Computed values

* Cu2GeTe2Se in Imm2, no. 44: r2SCAN+rVV10 density of states at the Fermi energy including spin-orbit interaction 0.18 per eV per atom
* La4ZnSe3 in I4/mmm: HSE06 computed electronic band gap 0.00 eV
* ScHfCuZn in P4mm, no. 99: r2SCAN average net Bader charge per Sc atom 1.48 e, average net Bader charge per Hf atom 1.23 e, average net Bader charge per Cu atom -1.43 e, average net Bader charge per Zn atom -1.28 e
* RhCu7 in Fm-3m: r2SCAN bulk modulus B 176 GPa
* Sc2OBr3 in C2/m, no. 12: r2SCAN+rVV10 hole effective mass along the b axis 4.0 m_0
* Mg3ZnGa3 in C2/m, no. 12: r2SCAN CIE 1976 lightness 85, redness (a*) -3, colour coordinate b* -7, colour coordinate C* (CIELAB) 7
* ZrIr2 in I41/amd, no. 141: r2SCAN 4d-projected electron count per Zr site in the occupied bands 3.0, occupied Zr 4d band center relative to the Fermi level -3.01 eV, 5d-projected electron count per Ir site in the occupied bands 7.9, occupied Ir 5d band center relative to the Fermi level -2.92 eV
* MgZrSe3 in P21/m, no. 11: r2SCAN+rVV10 B/G 1.86, longitudinal sound velocity 4.16 km s⁻¹, sound velocity v_T (shear mode) 2.33 km s⁻¹, average elastic wave velocity v_m 2.59 km s⁻¹, Debye temperature T_D 268 K, lower limit of lattice thermal conductivity 0.59 W/m-K
* Mg4AuSn in Pnma: r2SCAN nearest-neighbour Mg–Au distance 2.71 Å, nearest-neighbour Mg–Sn distance 2.91 Å
* CaMgNiGe2 in I-4m2, no. 119: r2SCAN electric field gradient V_zz at Ca 0.49 ×10²¹ V/m², Ca quadrupolar asymmetry parameter η_Q 0.00, Ca quadrupolar coupling constant C_Q (absolute value) 0.479 MHz, position of the highest-frequency peak in the calcium NQR spectrum 0.103 MHz, electric field gradient V_zz at Mg -0.20 ×10²¹ V/m², Mg quadrupolar asymmetry parameter η_Q 0.00
* Ni6GaSe2 in I4mm, no. 107: r2SCAN mean Bader basin volume V_Bader of Ni 11.1 Å3, mean Bader basin volume V_Bader of Ga 11.1 Å3, mean Bader basin volume V_Bader of Se 20.0 Å3
* Na2H4TeO6 in C2/c, no. 15: r2SCAN+rVV10 modulus of rigidity 25.6 GPa, Young modulus 64.4 GPa, Poisson's ratio ν 0.26, density ρ 3.48 g/cc, bulk modulus −V(∂P/∂V) 44.3 GPa, universal anisotropy 1.0
* In2Ga4O9 in P-3c1, no. 165: r2SCAN+SOC spin splitting ΔE_VB 0.00 meV, valence-band linear Rashba/Dresselhaus spin-splitting coefficient 0.00 eV Å, energy separation of the spin-split conduction bands 0.00 meV, k-linear conduction-band spin-splitting coefficient 0.00 eV Å
* RbKTeSe4 in Cm: r2SCAN+SOC spin splitting ΔE_VB 0.00 meV, energy separation of the spin-split conduction bands 16 meV
* Ca8Mg2Cu in C2/m, no. 12: r2SCAN ħω_p 3.19 eV, v_F,rms 3.51 ×10⁵ m/s, product of resistivity and mean free path 19.1 ×10⁻¹⁶ Ω m², minimum plasma frequency 3.08 eV, plasma frequency along the direction where it is highest 3.35 eV, ρλ along the most favorable axis 18.0 ×10⁻¹⁶ Ω m²
* Sc3TiO6 in P-1, no. 2: r2SCAN+U elastic tensor component C44 68.4 GPa, elastic tensor component C55 75.1 GPa, elastic tensor component C66 79.4 GPa, elastic tensor component C14 -11.3 GPa, elastic tensor component C15 -2.6 GPa, elastic tensor component C16 9.4 GPa
* SrZnGe2 in Cmcm, no. 63: r2SCAN unscreened Drude ħω_p 4.62 eV, minimum unscreened plasma energy over polarizations 2.29 eV, energy of the lowest plasmon mode 13.44 eV, fraction of incident sunlight absorbed by an opaque specimen 42 %, fraction of daylight transmitted by a 10-nm-thick film 35 %, spectral extent of optical hyperbolicity 0.33 eV
* Ti6Ni5Zn in C2/m, no. 12: r2SCAN DOS at E_F 0.74 per eV per atom
* Y4MgZn2Al in R-3m: r2SCAN 4d-projected electron count per Y site in the occupied bands 2.4, occupied Y 4d band center relative to the Fermi level -1.50 eV, 3d-projected electron count per Zn site in the occupied bands 9.9, occupied Zn 3d band center relative to the Fermi level -7.01 eV, 3p-projected electron count per Al site in the occupied bands 2.6, occupied Al 3p band center relative to the Fermi level -1.65 eV
* Ba2CmMoO6 in P-1, no. 2: r2SCAN+U shifted to the HSE06 gap computed absorption onset relative to the band gap 0.80 eV, E_onset (direct absorption, α = 10/μm) 2.76 eV, optical absorption coefficient for vertical transitions at a wavelength of 589 nm 3.8 per μm, ideal solar cell efficiency η (thickness L = 0.5 μm, direct absorption) 17.4 %
* RaFeO2Br in Cmcm: r2SCAN+U size of the spin moment per iron atom with spin-orbit interaction included 3.86 Bohr magnetons, size of the spin moment per oxygen atom with spin-orbit interaction included 0.29 Bohr magnetons
* KTl4Cl5 in Immm: r2SCAN+rVV10 3p-projected electron count per K site in the occupied bands 6.0, K 3p-band center vs. VBM (occupied states) -12.39 eV, 6s-projected electron count per Tl site in the occupied bands 1.9, Tl 6s-band center vs. VBM (occupied states) -3.52 eV, 6p-projected electron count per Tl site in the occupied bands 0.8, 3p-projected electron count per Cl site in the occupied bands 5.5
* RhPb2 in I4/mcm: r2SCAN unscreened Drude ħω_p 4.53 eV, minimum unscreened plasma energy over polarizations 3.78 eV, negative of the ratio of the real to the imaginary part of the permittivity at 633 nm 0.34, fraction of incident sunlight absorbed by an opaque specimen 35 %, fraction of daylight transmitted by a 10-nm-thick film 21 %, mean ε2 over 800–2500 nm (interband only, no Drude term) 54
* Sc3Pt2Au3 in P-62m, no. 189: r2SCAN unscreened Drude ħω_p 3.87 eV, minimum unscreened plasma energy over polarizations 3.41 eV, energy of the lowest plasmon mode 11.16 eV, negative of the ratio of the real to the imaginary part of the permittivity at 633 nm 0.12, fraction of incident sunlight absorbed by an opaque specimen 41 %, fraction of daylight transmitted by a 10-nm-thick film 28 %